Simulation summary

formula & symmetry & case & theory & result \\
\hline
monoclinic La$_{6}$P$_{4}$SeS & C2/m & - & GGA-PBEsol & aggregate compressional wave velocity V$_{P}$ 5.003 km s⁻¹; isotropic aggregate V$_{S}$ 2.846 km s⁻¹; θ$_{D}$ from the mean sound velocity 316.0 K \\
orthorhombic HgPb$_{2}$Sn$_{2}$Te$_{5}$ & Imm2 & - & DFT-LDA & formation enthalpy -0.25 eV/atom \\
trigonal CdSnTeO$_{6}$ & P312 & - & r2SCAN0 & computed E$_{g}$^dir 5.115 eV \\
tetragonal RbAuC$_{2}$ & P4/mmm & -1.5% strain applied along the [001] axis & r²SCAN & volume per atom 25.8 Å³/atom \\